Computed values

Formula	Case	Functional	Remark	Result
aminated monoclinic HfO2(001), with 3.8 bridging NH2 and 3.8 bridging OH per nm²	reaction N-H* + SiH3(NiPr2) → N-SiH3* + HNiPr2 (first ligand exchange), 1.06 nm² cell	rev-vdW-DF2//r²SCAN+rVV10	r2SCAN+rVV10 missed its lab check on barriers; the path ends above the lowest product, and the step's own rise may be far lower	overall barrier Eb (biggest climb from any state to a downstream state, up to and including desorption) 1.43 eV
Mg on Ir's site in amorphous Ir45Ta55	mean over sites	PBEsol on r²SCAN geometries	the same calculation in r2SCAN missed its lab check; a learned potential made the glass; only 1 site gave a value; sites were chosen for an easy hop of the host's atom	vacancy-assisted diffusion activation energy measured from the Ir self-diffusion value (difference of migration barriers, less the binding to the vacancy) -0.04 eV
amorphous 2:1:2 indium-gallium-zinc oxide	Ga atom (neighbours O at 1.80, 1.83, 1.86 and 1.89 Å; nearest metal Zn at 3.06 Å), defect-free, quenched sample 7	LAK ΔSCF on r²SCAN geometries	not checked against measurements; a learned potential made the glass	Ga 2p core-level shift (CLS) from the mean Ga binding energy in the pristine film 0.11 eV
the reaction Rh(C2H4)2(acac)* → Rh(C2H4)2* + acac* on Rh(211) precovered with 11.2 H per nm²	1.78 nm² cell, acac: acetylacetonate	rev-vdW-DF2	this method missed its lab check on clean surfaces' barriers	activation energy (Ea) relative to the adsorbed reactant state 0.47 eV; transition-state energy relative to the gas-phase reactant -1.52 eV; transition-state energy relative to that on the clean surface, both referenced to the gas phase 0.81 eV